We ran DFT (r2SCAN) on double perovskite NaLa2OsO6 and found that its rms displacement of Na along the a axis at 298 K is 0.089 Å, its u_rms(Na) along b at 298 K is 0.089 Å, its root-mean-square displacement of sodium along the c axis at 298 K is 0.084 Å, its rms displacement of La along the a axis at 298 K is 0.080 Å, its u_rms(La) along b at 298 K is 0.075 Å and its root-mean-square displacement of lanthanum along the c axis at 298 K is 0.079 Å.
When marcasite-type NiAs2 is calculated with DFT (r2SCAN), the rms displacement of Ni along the a axis at 298 K is 0.069 Å, the u_rms(Ni) along b at 298 K is 0.062 Å, the root-mean-square displacement of nickel along the c axis at 298 K is 0.071 Å, the rms displacement of As along the a axis at 298 K is 0.074 Å, the u_rms(As) along b at 298 K is 0.067 Å and the root-mean-square displacement of arsenic along the c axis at 298 K is 0.074 Å.
We ran DFT (r2SCAN) on BaAl(BO3)F2 [#190] and found that its root-mean-square displacement of oxygen along the c axis at 298 K is 0.118 Å, its rms displacement of O perpendicular to c at 298 K is 0.077 Å, its root-mean-square displacement of fluorine along the c axis at 298 K is 0.089 Å and its rms displacement of F perpendicular to c at 298 K is 0.121 Å.
When BaCoP2O7 [P-1] is calculated with r2SCAN+U, the rms displacement of P along the a axis at 298 K is 0.077 Å, the u_rms(P) along b at 298 K is 0.092 Å, the root-mean-square displacement of phosphorus along the c axis at 298 K is 0.076 Å, the rms displacement of O along the a axis at 298 K is 0.103 Å, the u_rms(O) along b at 298 K is 0.116 Å and the root-mean-square displacement of oxygen along the c axis at 298 K is 0.097 Å.
We ran DFT (r2SCAN) on ilmenite-type ZnSnO3 [R-3] and found that its root-mean-square displacement of zinc along the c axis at 298 K is 0.092 Å, its rms displacement of Zn perpendicular to c at 298 K is 0.079 Å, its root-mean-square displacement of tin along the c axis at 298 K is 0.073 Å, its rms displacement of Sn perpendicular to c at 298 K is 0.060 Å, its root-mean-square displacement of oxygen along the c axis at 298 K is 0.085 Å and its rms displacement of O perpendicular to c at 298 K is 0.075 Å.
When MnPt2 [#141] is calculated with DFT (r2SCAN), the root-mean-square displacement of manganese along the c axis at 298 K is 0.071 Å, the rms displacement of Mn perpendicular to c at 298 K is 0.072 Å, the root-mean-square displacement of platinum along the c axis at 298 K is 0.062 Å and the rms displacement of Pt perpendicular to c at 298 K is 0.064 Å.
We ran DFT (r2SCAN) on Ba5Ho8Zn4O21 [I4/m] and found that its root-mean-square displacement of barium along the c axis at 298 K is 0.080 Å, its rms displacement of Ba perpendicular to c at 298 K is 0.084 Å, its root-mean-square displacement of holmium along the c axis at 298 K is 0.062 Å, its rms displacement of Ho perpendicular to c at 298 K is 0.062 Å, its root-mean-square displacement of zinc along the c axis at 298 K is 0.074 Å and its rms displacement of Zn perpendicular to c at 298 K is 0.072 Å.
When Ag2CdSiTe4 [#121] is calculated with r2SCAN+rVV10, the root-mean-square displacement of tellurium along the c axis at 298 K is 0.133 Å and the rms displacement of Te perpendicular to c at 298 K is 0.142 Å.
We ran DFT (r2SCAN) on BiInIrO6 [#163] and found that its root-mean-square displacement of oxygen along the c axis at 298 K is 0.107 Å and its rms displacement of O perpendicular to c at 298 K is 0.092 Å.
When Zr2Pt2InSb [#122] is calculated with DFT (r2SCAN), the root-mean-square displacement of zirconium along the c axis at 298 K is 0.063 Å, the rms displacement of Zr perpendicular to c at 298 K is 0.064 Å, the root-mean-square displacement of platinum along the c axis at 298 K is 0.066 Å, the rms displacement of Pt perpendicular to c at 298 K is 0.066 Å, the root-mean-square displacement of indium along the c axis at 298 K is 0.069 Å and the rms displacement of In perpendicular to c at 298 K is 0.070 Å.
When Na3BiO4 [#13] is calculated with DFT (r2SCAN), the rms displacement of O along the a axis at 298 K is 0.087 Å, the u_rms(O) along b at 298 K is 0.085 Å and the root-mean-square displacement of oxygen along the c axis at 298 K is 0.086 Å.
When Zr2Ni2GaBi [#122] is calculated with DFT (r2SCAN), the root-mean-square displacement of bismuth along the c axis at 298 K is 0.067 Å and the rms displacement of Bi perpendicular to c at 298 K is 0.063 Å.
We ran DFT (r2SCAN) on TiCrAs [#189] and found that its root-mean-square displacement of titanium along the c axis at 298 K is 0.072 Å, its rms displacement of Ti perpendicular to c at 298 K is 0.073 Å, its root-mean-square displacement of chromium along the c axis at 298 K is 0.088 Å, its rms displacement of Cr perpendicular to c at 298 K is 0.068 Å, its root-mean-square displacement of arsenic along the c axis at 298 K is 0.064 Å and its rms displacement of As perpendicular to c at 298 K is 0.073 Å.
We ran r2SCAN+U on CrGeNbO6 [#102] and found that its root-mean-square displacement of oxygen along the c axis at 298 K is 0.062 Å and its rms displacement of O perpendicular to c at 298 K is 0.070 Å.
We ran DFT (r2SCAN) on BiCuZrS4 [#74] and found that its rms displacement of Bi along the a axis at 298 K is 0.112 Å, its u_rms(Bi) along b at 298 K is 0.096 Å, its root-mean-square displacement of bismuth along the c axis at 298 K is 0.101 Å, its rms displacement of Cu along the a axis at 298 K is 0.115 Å, its u_rms(Cu) along b at 298 K is 0.144 Å and its root-mean-square displacement of copper along the c axis at 298 K is 0.116 Å.
When SbF5 [#15] is calculated with r2SCAN+rVV10, the rms displacement of Sb along the a axis at 298 K is 0.111 Å, the u_rms(Sb) along b at 298 K is 0.122 Å, the root-mean-square displacement of antimony along the c axis at 298 K is 0.086 Å, the rms displacement of F along the a axis at 298 K is 0.146 Å, the u_rms(F) along b at 298 K is 0.150 Å and the root-mean-square displacement of fluorine along the c axis at 298 K is 0.140 Å.
We ran DFT (r2SCAN) on Li2MgBr4 [#65] and found that its rms displacement of Li along the a axis at 298 K is 0.193 Å, its u_rms(Li) along b at 298 K is 0.198 Å, its root-mean-square displacement of lithium along the c axis at 298 K is 0.184 Å, its rms displacement of Mg along the a axis at 298 K is 0.141 Å, its u_rms(Mg) along b at 298 K is 0.127 Å and its root-mean-square displacement of magnesium along the c axis at 298 K is 0.119 Å.
We ran r2SCAN+U on goethite (FeO(OH)) [#62] and found that its rms displacement of Fe along the a axis at 298 K is 0.065 Å, its u_rms(Fe) along b at 298 K is 0.061 Å, its root-mean-square displacement of iron along the c axis at 298 K is 0.072 Å, its rms displacement of O along the a axis at 298 K is 0.076 Å, its u_rms(O) along b at 298 K is 0.075 Å and its root-mean-square displacement of oxygen along the c axis at 298 K is 0.075 Å.
We ran DFT (r2SCAN) on WFeB [Pnma] and found that its rms displacement of W along the a axis at 298 K is 0.048 Å, its u_rms(W) along b at 298 K is 0.048 Å, its root-mean-square displacement of tungsten along the c axis at 298 K is 0.049 Å, its rms displacement of Fe along the a axis at 298 K is 0.051 Å, its u_rms(Fe) along b at 298 K is 0.059 Å and its root-mean-square displacement of iron along the c axis at 298 K is 0.050 Å.
We ran r2SCAN+rVV10 on Ba2ZnSbAs [#11] and found that its rms displacement of Ba along the a axis at 298 K is 0.143 Å, its u_rms(Ba) along b at 298 K is 0.108 Å, its root-mean-square displacement of barium along the c axis at 298 K is 0.116 Å, its rms displacement of Zn along the a axis at 298 K is 0.119 Å, its u_rms(Zn) along b at 298 K is 0.124 Å and its root-mean-square displacement of zinc along the c axis at 298 K is 0.128 Å.
When PbFCl-type BaHBr is calculated with r2SCAN+rVV10, the root-mean-square displacement of barium along the c axis at 298 K is 0.118 Å, the rms displacement of Ba perpendicular to c at 298 K is 0.099 Å, the root-mean-square displacement of hydrogen along the c axis at 298 K is 0.168 Å, the rms displacement of H perpendicular to c at 298 K is 0.168 Å, the root-mean-square displacement of bromine along the c axis at 298 K is 0.129 Å and the rms displacement of Br perpendicular to c at 298 K is 0.120 Å.
When MnHf(SO4)3 [#161] is calculated with r2SCAN+U, the root-mean-square displacement of manganese along the c axis at 298 K is 0.098 Å, the rms displacement of Mn perpendicular to c at 298 K is 0.103 Å, the root-mean-square displacement of hafnium along the c axis at 298 K is 0.072 Å, the rms displacement of Hf perpendicular to c at 298 K is 0.079 Å, the root-mean-square displacement of sulfur along the c axis at 298 K is 0.090 Å and the rms displacement of S perpendicular to c at 298 K is 0.097 Å.
When NbPd2 [#71] is calculated with DFT (r2SCAN), the rms displacement of Nb along the a axis at 298 K is 0.074 Å, the u_rms(Nb) along b at 298 K is 0.062 Å, the root-mean-square displacement of niobium along the c axis at 298 K is 0.064 Å, the rms displacement of Pd along the a axis at 298 K is 0.071 Å, the u_rms(Pd) along b at 298 K is 0.069 Å and the root-mean-square displacement of palladium along the c axis at 298 K is 0.066 Å.
We ran DFT (r2SCAN) on BaTiO3 [P21/m] and found that its rms displacement of Ba along the a axis at 298 K is 0.107 Å, its u_rms(Ba) along b at 298 K is 0.114 Å, its root-mean-square displacement of barium along the c axis at 298 K is 0.093 Å, its rms displacement of Ti along the a axis at 298 K is 0.100 Å, its u_rms(Ti) along b at 298 K is 0.078 Å and its root-mean-square displacement of titanium along the c axis at 298 K is 0.096 Å.
When Y2OS2 [#14] is calculated with DFT (r2SCAN), the rms displacement of Y along the a axis at 298 K is 0.078 Å, the u_rms(Y) along b at 298 K is 0.075 Å, the root-mean-square displacement of yttrium along the c axis at 298 K is 0.076 Å, the rms displacement of O along the a axis at 298 K is 0.079 Å, the u_rms(O) along b at 298 K is 0.078 Å and the root-mean-square displacement of oxygen along the c axis at 298 K is 0.079 Å.
When SrCaCdP2 [#36] is calculated with r2SCAN+rVV10, the rms displacement of Sr along the a axis at 298 K is 0.094 Å, the u_rms(Sr) along b at 298 K is 0.093 Å, the root-mean-square displacement of strontium along the c axis at 298 K is 0.132 Å, the rms displacement of Ca along the a axis at 298 K is 0.093 Å, the u_rms(Ca) along b at 298 K is 0.106 Å and the root-mean-square displacement of calcium along the c axis at 298 K is 0.087 Å.
When 24R-SiC [#160] is calculated with DFT (r2SCAN), the root-mean-square displacement of silicon along the c axis at 298 K is 0.049 Å, the rms displacement of Si perpendicular to c at 298 K is 0.049 Å, the root-mean-square displacement of carbon along the c axis at 298 K is 0.054 Å and the rms displacement of C perpendicular to c at 298 K is 0.054 Å.
We ran DFT (r2SCAN) on Nb2V2C3 [#12] and found that its rms displacement of C along the a axis at 298 K is 0.060 Å, its u_rms(C) along b at 298 K is 0.057 Å and its root-mean-square displacement of carbon along the c axis at 298 K is 0.060 Å.
When TiCoP [#62] is calculated with DFT (r2SCAN), the rms displacement of P along the a axis at 298 K is 0.056 Å, the u_rms(P) along b at 298 K is 0.054 Å and the root-mean-square displacement of phosphorus along the c axis at 298 K is 0.059 Å.
When BiPtAlO6 [#163] is calculated with DFT (r2SCAN), the root-mean-square displacement of bismuth along the c axis at 298 K is 0.051 Å, the rms displacement of Bi perpendicular to c at 298 K is 0.053 Å, the root-mean-square displacement of platinum along the c axis at 298 K is 0.052 Å, the rms displacement of Pt perpendicular to c at 298 K is 0.045 Å, the root-mean-square displacement of aluminum along the c axis at 298 K is 0.068 Å and the rms displacement of Al perpendicular to c at 298 K is 0.057 Å.
When LaCuOSe [#129] is calculated with DFT (r2SCAN), the root-mean-square displacement of selenium along the c axis at 298 K is 0.104 Å and the rms displacement of Se perpendicular to c at 298 K is 0.101 Å.
We ran r2SCAN+rVV10 on InSiSe3 [#162] and found that its root-mean-square displacement of indium along the c axis at 298 K is 0.153 Å, its rms displacement of In perpendicular to c at 298 K is 0.101 Å, its root-mean-square displacement of silicon along the c axis at 298 K is 0.124 Å, its rms displacement of Si perpendicular to c at 298 K is 0.090 Å, its root-mean-square displacement of selenium along the c axis at 298 K is 0.128 Å and its rms displacement of Se perpendicular to c at 298 K is 0.099 Å.